Computed values

NiGaP (F-43m) by DFT-LDA → bulk modulus 153 GPa
KAgAcScSe4 (P2/m) by MACE-MPA-0 (machine-learned potential) → bulk modulus 40 GPa
Ta3MgB8 (P6/mmm, no. 191) by SevenNet-0 (machine-learned potential) → bulk modulus 279 GPa
Mg2HgZn2Se5 (I-4m2) by PET-MAD-S 1.6+D3(BJ) (machine-learned potential) → bulk modulus 54 GPa
TiZrHfN2 (R3m, no. 160) by PET-OMAD-S (machine-learned potential) → bulk modulus 193 GPa
MoTi2Mg (P4/mmm, no. 123) by HSE06 hybrid DFT → bulk modulus 100 GPa
Al2Ti3La3C2 (Fmmm, no. 69) by DFT (PBEsol) → bulk modulus 90 GPa
Mg5CdS2Se2Te2 (P1) by PET-OMAD-S (machine-learned potential) → bulk modulus 45 GPa
Ag2CaGeS4 (I222, no. 23) by DFT (PBEsol) → bulk modulus 49 GPa
CdHgZn2Se4 (Cm) by PET-OMat-S (machine-learned potential) → bulk modulus 48 GPa
AlInCl6 (C2, no. 5) by BEEF-vdW → bulk modulus 18 GPa
HfZn2O4 (C2/m, no. 12) by MACE-MPA-0+D3(BJ) (machine-learned potential) → bulk modulus 101 GPa
BaRu2O6 (P-31m) by DFT (PBEsol) → bulk modulus 97 GPa
ScHfSi (Ima2, no. 46) by DFT (PBEsol) → bulk modulus 114 GPa
Cd3LiNaO4 (Cm, no. 8) by DFT (PBEsol) → bulk modulus 69 GPa
Nb2VS3 (R32) by PET-OMAD-S (machine-learned potential) → bulk modulus 171 GPa
Nb3Al3Si2C4 (P-3m1) by HSE06 hybrid DFT → bulk modulus 187 GPa
Zn3Au3Mg2 (Amm2, no. 38) by DFT (PBEsol) → bulk modulus 105 GPa
Nb2WTaC4 (Pmm2, no. 25) by PET-OMat-S (machine-learned potential) → bulk modulus 299 GPa
CsCl-type CsI (Pm-3m), at 0.5 GPa by r2SCAN meta-GGA → bulk modulus 15 GPa; vs experiment: CsI (Pm-3m) at ambient pressure: bulk modulus 12.6 GPa
SiSbTe3 (P21/m) by rVV10 → bulk modulus 31 GPa
ZnHg3SeTe3 (Cm, no. 8) by MACE-MPA-0 (machine-learned potential) → bulk modulus 37 GPa
RuNbGe (P-6m2, no. 187) by rev-vdW-DF2 → bulk modulus 208 GPa
CuPd2Pt (Cmmm, no. 65) by DFT (PBEsol) → bulk modulus 218 GPa